tetragonal AlN4Sc2Y in No. 119 by PET-OMat-S (machine-learned potential) (remark: without LO-TO splitting) -> maximum zone-center phonon frequency (no LO-TO splitting) 615 cm-1
orthorhombic AuCu2Sn in No. 38, +1% (001) biaxial strain by PBE -> lattice parameter a 4.396 Å, unit cell dimension b 6.006 Å, unit-cell parameter c 10.05 Å, theoretical density 11.08 g cm⁻³, mean NN distance 2.722 Å, shortest Sn–neighbor distance in the first coordination shell 2.769 Å
InGaSeTe in Ima2, -3.6% biaxial strain in the (001) plane, other dimensions held by r²SCAN -> mean NN distance 2.789 Å, shortest Te–neighbor distance in the first coordination shell 2.804 Å, distance from tellurium to the furthest atom in its first coordination sphere 2.804 Å
Sr2ScTaO6 in C2/c, +0.5% biaxial strain in the (001) plane by PBE0 -> calculated E_g (direct) 5.857 eV
monoclinic Co2GeSi in No. 4, -1% [001] uniaxial strain by revPBE -> electronic DOS in a window of about ±0.4 eV centered on the Fermi energy 0.436 states/eV per atom
monoclinic O8Si3Sn in No. 5, same cell size and shape as GeSi3O8 by HSE06 -> calculated E_g (direct) 5.394 eV
NaLiNb2O6 in R3, -2.4% biaxial strain in the (0001) plane by HSE06@PBE -> calculated band-gap energy 5.15 eV
hexagonal CoRh in No. 187 by PET-OMat-S (machine-learned potential) (remark: without LO-TO splitting) -> maximum zone-center phonon frequency (no LO-TO splitting) 256 cm-1
monoclinic CaCdMg2Se4 in No. 8, +1% (001) biaxial strain by r²SCAN -> distance from magnesium to the furthest atom in its first coordination sphere 2.650 Å, lattice strain perpendicular to the (001) planes -1.240 %
monoclinic CCrNTi in No. 8, -0.75% (001) biaxial strain by r²SCAN+rVV10 -> total magnetic moment per atom 0.00 μ_B/atom
orthorhombic CoF7GaTl2 in No. 74 by PBE+U -> formation energy from the elements -2.48 eV atom⁻¹
cubic calcium fluoride by SevenNet-l3i5+D3(BJ) (machine-learned potential) -> formation energy from the elements -4.05 eV atom⁻¹ [measured: formation enthalpy = -1228 kJ/mol, or -4.2425 eV/atom (fluorite, 298.15 K)]
rhombohedral lithium gallium telluride in No. 166, same cell size and shape as InGaTe2 by PBE -> electronic DOS in a window of about ±0.2 eV centered on the Fermi energy 0.466 states/eV per atom, mean Fermi velocity ⟨v_F⟩ 3.579 10⁵ m/s
2H delafossite silver aluminate, +4.5% (0001) biaxial strain by PBEsol -> strain energy per atom 43.96 meV atom⁻¹, mean in-plane stress σ_∥ (positive = tensile) 13.29 GPa
Na2SnAs2 in Ibam by PBEsol -> volume 27.9 A^3/atom
monoclinic As2In7P4Sb in No. 8 by PBEsol -> theoretical density 5.194 g cm⁻³, mean NN distance 2.577 Å, lattice parameter a 14.13 Å, unit cell dimension b 4.261 Å, unit-cell parameter c 12.80 Å, lattice parameter β (conventional cell) 95.72 °